C4NbSi3 (space group P3m1, No. 156), N substituting for C (site 4 of 4), 25% N by GGA-PBEsol => lattice constant a 3.076 Å, lattice constant c 11.37 Å, mean distance from the doped site to its 4 nearest neighbours 2.124 Å, change in volume per atom 3.528 %
galena (lead monosulfide) (space group Fm-3m, No. 225), (110) face, 8.5 Å film by WC => electron affinity 3.24 eV; vs measured: PbS (Fm-3m): electron affinity = 4.6 eV (300 K)